Calculated properties

Within PBEsol, SrPbHgO2ICl (space group No. 8) (remark: without LO-TO splitting) is found to have a highest-frequency Γ mode without LO–TO splitting of 566 cm-1. Within PBEsol, BaPtZn2Ga (space group No. 107) (remark: without LO-TO splitting) is found to have a highest-frequency Γ mode without LO–TO splitting of 185 cm-1. Within HSE06, Sc2RuPd (space group P4/mmm) (remark: without LO-TO splitting) is found to have a highest-frequency Γ mode without LO–TO splitting of 337 cm-1. MgHg2S3 (space group No. 36) was studied in PBEsol (remark: without LO-TO splitting), where its highest-frequency Γ mode without LO–TO splitting equals 342 cm-1. SiSSe (space group No. 46) (-1% isotropic strain within the (010) plane) was studied in PET-OMAD-S+D3(BJ) (machine-learned potential) (remark: doubtful: it relaxed to a cell whose proportions differ from the given one's by over 8%; without LO-TO splitting), where its highest-frequency Γ mode without LO–TO splitting equals 579 cm-1. Sc3CoIn2 (space group P4/mmm) was studied in PBEsol (remark: without LO-TO splitting), where its highest-frequency Γ mode without LO–TO splitting equals 270 cm-1. antifluorite Ca2Si was studied in HISS (remark: without LO-TO splitting), where its highest-frequency Γ mode without LO–TO splitting equals 229 cm-1. Au5Ag (space group No. 65) (uniaxially strained by +0.5% along [010]) was studied in r2SCAN (remark: without LO-TO splitting), where its highest-frequency Γ mode without LO–TO splitting equals 146 cm-1.